Simulation summary

Zr14NbAg2Hg2Sn (P42/m) by r2SCAN+rVV10 -> volume 21.2 Å³ per atom
Ti10Hg7N6 (P-6m2) by r²SCAN -> net moment 0.00 μB per atom
Ge17Se2 (R-3m) by r2SCAN+rVV10 -> net moment 0.00 μB per atom
CsMg6Ti11Cd3ZnB30 (P3m1) by r²SCAN -> density 4.61 g/cm³, energy above competing phases 56 meV/atom, cohesive energy 5.57 eV/atom, states at Fermi level 0.17 per eV per atom
KTlMgSnO4 (R3c) by r²SCAN -> volume 17.6 Å³ per atom
Ni6ZnGa5 (P6/mmm) by r²SCAN -> net moment 0.00 μB per atom
Ti8C7N (P4332) by r²SCAN -> density 4.97 g/cm³, energy above competing phases -2 meV/atom, cohesive energy 7.10 eV/atom, states at Fermi level 0.15 per eV per atom
Be2TeSe (Pna21), (320) surface plane by r2SCAN+rVV10 -> ionization potential 5.89 eV
NaCu6O8 (Pmn21) by r²SCAN -> energy of formation -0.79 eV per atom
Ca24Mg7PtO32 (Fmmm) by PBE0 -> energy of formation -2.80 eV per atom
FeRh2Cu (Fm-3m), neutral vacancy on the iron sublattice by r²SCAN -> change of the net moment by a vacancy 3.41 μB
HfZrO4 (P-4m2) by HSE06 -> theoretical least direct gap 6.04 eV